Computed values

Within r²SCAN ΔSCF on r²SCAN+rVV10 geometries, a surface Ti atom (bonded to 5 O, and to Cl of the adsorbate; 0.8 Å below the adsorbate-free surface's top heavy atom; one of 2 alike) beside intact adsorbed MoOCl4 on bare (101) surface of anatase TiO$_2$ (coverage 0.86 per nm²) (remark: its lab check passed, but had no case like this; partly dissociated, with a bond stretched by over 18%; its calibration, in a metal, may not carry over; at best metastable, as a reacted form is lower; less sure for a transition metal in a compound) is found to have a Ti 2p3/2 core ionization energy (relative to the vacuum level of the surface with no adsorbate, calibrated using one experimental peak) of 463.27 eV.
A surface Ti atom (bonded to 5 N, and to F and W of the adsorbate; 0.1 Å above the adsorbate-free surface's top heavy atom; one of 2 alike) beside the adsorbed product of the step WF5* → WF4* + F* (earlier: WF6 dissociates at its bond to F) on clean (100) surface of TiN (coverage 0.86 per nm²) was studied in RPBE ΔSCF on r²SCAN+rVV10 geometries (remark: its lab check passed, but had no case like this; its calibration, in a metal, may not carry over; the product may have lower forms), where its Ti 2p3/2 core-level binding energy relative to E$_F$ (calibrated against one experimental peak) equals 454.75 eV.
Within PBEsol ΔSCF on r²SCAN+rVV10 geometries, a Ti atom (in C9H21O3Ti; bonded to 3 O, and to 2 O of the surface) of the adsorbed product of the step O-H* + Ti(OiPr)4 → O-Ti(OiPr)3* + iPrOH on hydroxylated wurtzite ZnO(0001) surface with 5.6 OH per nm² in bridge sites (coverage 0.92 per nm²) (remark: its lab check passed, but had no case like this; the slab has an unscreened polarization field; the slab's own field lowers the top's lines by roughly 0.2 eV against the substrate's; its calibration, in a metal, may not carry over; the product may have lower forms; less sure for a transition metal in a compound) is found to have a Ti 2p3/2 core ionization energy (relative to the vacuum level of the surface with no adsorbate, calibrated using one experimental peak) of 459.23 eV.
A surface Ti atom (bonded to 8 Si, and to N of the adsorbate; 0.1 Å above the adsorbate-free surface's top heavy atom; one of 2 alike) beside intact adsorbed HfCp(NMe2)3 on clean (001) face of TiSi$_2$ in the C54 structure (coverage 0.64 per nm²) was studied in r²SCAN ΔSCF on r²SCAN+rVV10 geometries (remark: its lab check passed, but had no case like this; the thin slab distorts; the surface is metastable, as it has a lower form; partly dissociated, with a bond stretched by over 18%; its calibration, in a metal, may not carry over; at best metastable, as a reacted form is lower), where its Ti 2p3/2 core-level binding energy relative to E$_F$ (calibrated against one experimental peak) equals 454.10 eV.
Within LAK ΔSCF on r²SCAN geometries, a Ti atom (bonded to 3 O at 2.17 to 2.39 Å, 2 Al at 2.59 to 3.01 Å and 1 Ti at 3.33 Å; 3.2 Å from the defect's centre; 1.0 Å outside the electrode's outer plane) at F on C's site (2.1 Å into the electrode from the electrode's outer plane) in a stack of monoclinic HfO2(001) between Ti3AlC(001) electrodes (remark: atoms' shifts narrowly missed their lab check; one small model of the interface; includes a wider rearrangement of the stack; the stack's own moments are left out) is found to have a Fermi-level-referenced Ti 2p3/2 binding energy (calibrated with one measured line) of 454.44 eV and a Ti 2p binding energy shift with respect to the average peak position within the electrode without the defect of 0.33 eV.
Within RPBE ΔSCF on r²SCAN+rVV10 geometries, a surface Ti atom (bonded to H and 9 Ti, and to N of the adsorbate; 0.1 Å above the adsorbate-free surface's top heavy atom) beside the adsorbed product of the step N2H4 → NHNH2* + H* (N2H4 dissociates at a bond to H) on clean Ti(0001) (coverage 0.84 per nm²) (remark: its lab check passed, but had no case like this; the product may have lower forms) is found to have a Ti 2p3/2 core-level binding energy relative to E$_F$ (calibrated against one experimental peak) of 453.85 eV and a titanium 2p3/2 core-electron binding energy shift (ΔCEBE) from the same level in the substrate of 0.11 eV.
A Ti atom (in Cl3Ti; bonded to 3 Cl, and to 2 N of the surface) of the adsorbed product of the step N-H* + TiCl4 → N-TiCl3* + HCl on AlN(10-10) slab with each top Al terminated by a single NH$_2$ and each top N by a single H (coverage 1.08 per nm²) was studied in HSE06 ΔSCF on r²SCAN+rVV10 geometries (remark: its lab check passed, but had no case like this; its calibration, in a metal, may not carry over; the product may have lower forms; less sure for a transition metal in a compound), where its Ti 2p3/2 core ionization energy (relative to the vacuum level of the surface with no adsorbate, calibrated using one experimental peak) equals 459.61 eV.
A Ti atom (in C6H18N3Ti; bonded to 3 N, and to Ge of the surface) of the adsorbed product of the step Ge-H* + Ti(NMe2)4 → Ge-Ti(NMe2)3* + HNMe2 on Ge(100)-(2×1), with one H on each dimer atom (coverage 0.78 per nm²) was studied in r²SCAN ΔSCF on r²SCAN+rVV10 geometries (remark: its lab check passed, but had no case like this; its calibration, in a metal, may not carry over; the product may have lower forms; less sure, as electrons probably drifted into a level that the hole pulls down; less sure for a transition metal in a compound), where its Ti 2p3/2 core ionization energy (relative to the vacuum level of the surface with no adsorbate, calibrated using one experimental peak) equals 460.17 eV.
Within PBEsol ΔSCF on r²SCAN+rVV10 geometries, a Ti atom (bonded to 4 O, and to N of the surface) of intact adsorbed Ti(OMe)4 on β-Si$_3$N$_4$(0001) (6.0 NH$_2$/nm², 6.0 NH/nm²) (coverage 0.67 per nm²) (remark: its lab check passed, but had no case like this; its calibration, in a metal, may not carry over; less sure, as electrons probably drifted into a level that the hole pulls down; less sure for a transition metal in a compound) is found to have a Ti 2p3/2 core ionization energy (relative to the vacuum level of the surface with no adsorbate, calibrated using one experimental peak) of 460.96 eV.